BaSrTl2I6 (space group R3), uniaxial strain ∥ [0001]: +4.5% / SCAN / harmonic mean of the directional hole effective masses 0.861 m₀ / optical transition energy (median) 6.122 eV / strain energy 1.919 meV per atom / stress along the uniaxial loading direction (positive for tension) 0.295 GPa
Na3Ba3P2Bi (space group P-62m), at 3 gigapascals / DFT-LDA / mean atomic volume 27.0 A^3/atom
La4AgPdSn8 (space group Cm) / BEEF-vdW / DOS within ~0.4 eV of EF 0.430 states/eV per atom
Be4Mg2SeTe5 (space group Cm), at 2 GPa / r²SCAN / calculated bandgap energy 2.49 eV